Calculated properties

Task: estimate the r2SCAN with semicore states result for an In atom (bonded to 6 O at 2.05 to 2.41 Å) in non-crystalline In–Ga–Zn oxide with [In]:[Ga]:[Zn] = 3:1:2 (defect-free quenched configuration #4) (remark: such values missed their lab check, which had only other elements; a learned potential made the glass; the sign means little, as η is near 1).
Answer: ¹¹⁵In C_Q 332 MHz